At the r²SCAN+rVV10 level, K2NiF4-type CdCs2Cl4 (#139) shows a bandgap pressure coefficient αP of 10.6 meV/GPa, a calculated hydrostatic deformation potential of the gap (dE_g/dlnV) of -0.25 eV, a calculated direct-gap volume deformation potential aV of -2.52 eV and a B of 23.6 GPa. According to r²SCAN, La5Co2Al3 (Cmcm) has a Re εr at 633 nm wavelength of -3.0 and an absorptive part ε2 of the complex permittivity for 633 nm light of 22. According to r²SCAN+rVV10, La4AgSe2S (P2/m) has an avg. Bader vol. (Ag) of 34.7 Å^3, an avg. Bader vol. (La) of 23.8 Å^3, an avg. Bader vol. (Se) of 32.6 Å^3 and an avg. Bader vol. (S) of 29.3 Å^3. According to r²SCAN+rVV10, C2S7Cl6 (P-1) has an electron density-of-states effective mass of 4.3 m_e, a conduction-band effective DOS at 300 K of 2.2e+20 per cm³, an energy offset of the second conduction band from the first of 0.13 eV, a hole effective mass of 5.7 m_e, a valence band DOS mass of 6.2 m_e and a Nv at 300 K of 3.9e+20 per cm³.